Computed values

tetragonal Nb6RuZn [#139] / r2SCAN meta-GGA / CIELAB lightness: 84 / a* value: -4 / b*: 4 / chroma C*: 6
orthorhombic RhPt3Sn2 [#26] / r2SCAN meta-GGA / CIELAB lightness: 79 / a* value: 1 / b*: 4 / chroma C*: 4
orthorhombic BaLaCuSi3 [#69] / r2SCAN meta-GGA / CIELAB lightness: 73 / a* value: -3 / b*: 2 / chroma C*: 3
orthorhombic Ti3Ta [#25] / r2SCAN meta-GGA / CIELAB lightness: 80 / a* value: 1 / b*: 3 / chroma C*: 3
monoclinic La2Ag2Al3 [#12] / r2SCAN meta-GGA / CIELAB lightness: 81 / a* value: -1 / b*: 1 / chroma C*: 1
FeNi2Au [I4/mmm] / r2SCAN meta-GGA / CIELAB lightness: 86 / a* value: -1 / b*: 2 / chroma C*: 2
HfNbCu2Si4 [P4mm] / r2SCAN meta-GGA / CIELAB lightness: 78 / a* value: 5 / b*: 3 / chroma C*: 5
CaLa2Zn2 [Cmcm] / r2SCAN meta-GGA / CIELAB lightness: 84 / a* value: -2 / b*: 2 / chroma C*: 2
monoclinic Zr2AgIn2 [#12] / r2SCAN meta-GGA / CIELAB lightness: 77 / a* value: 1 / b*: 0.00 / chroma C*: 1
LaMgCuGe2 [I-4m2] / r2SCAN meta-GGA / CIELAB lightness: 77 / a* value: -3 / b*: 1 / chroma C*: 3
monoclinic CuAg6 [#12] / r2SCAN meta-GGA / CIELAB lightness: 96 / a* value: 0.00 / b*: 13 / chroma C*: 13
hexagonal Ta6MnSn2 [#189] / r2SCAN meta-GGA / CIELAB lightness: 78 / a* value: 1 / b*: 2 / chroma C*: 3
trigonal ordered Cs0.5Rb0.5AuHg [#164] / r2SCAN meta-GGA / CIELAB lightness: 61 / a* value: -7 / b*: -12 / chroma C*: 14
monoclinic La2Cu2Zn [#15] / r2SCAN meta-GGA / CIELAB lightness: 85 / a* value: -3 / b*: 9 / chroma C*: 9
hexagonal Ba2PtAuAs2 [#187] / r²SCAN+rVV10 / CIELAB lightness: 68 / a* value: -3 / b*: 8 / chroma C*: 8
rhombohedral Y8P3Te3S [#166] / r²SCAN+rVV10 / CIELAB lightness: 60 / a* value: 2 / b*: -1 / chroma C*: 2
orthorhombic La7Co2In3 [#65] / r2SCAN meta-GGA / CIELAB lightness: 78 / a* value: 0.00 / b*: 0.00 / chroma C*: 0.00
tetragonal Hf2ZrTaN [#123] / r2SCAN meta-GGA / CIELAB lightness: 78 / a* value: -1 / b*: 5 / chroma C*: 5
orthorhombic HfTa5Nb6 [#71] / r2SCAN meta-GGA / CIELAB lightness: 73 / a* value: 10 / b*: -1 / chroma C*: 10
trigonal Mg7Al13 [#164] / r2SCAN meta-GGA / CIELAB lightness: 94 / a* value: 0.00 / b*: 0.00 / chroma C*: 0.00
monoclinic Sc4BiSbSe2 [#10] / r2SCAN meta-GGA / CIELAB lightness: 67 / a* value: -2 / b*: -3 / chroma C*: 4
monoclinic KCuSe3 [#15] / r²SCAN+rVV10 / CIELAB lightness: 61 / a* value: 4 / b*: 2 / chroma C*: 4
cubic AgPd5Se8 [#216] / r2SCAN meta-GGA / CIELAB lightness: 78 / a* value: 1 / b*: -1 / chroma C*: 2
NbCo4Ru [F-43m] / r2SCAN meta-GGA / CIELAB lightness: 82 / a* value: -4 / b*: 4 / chroma C*: 6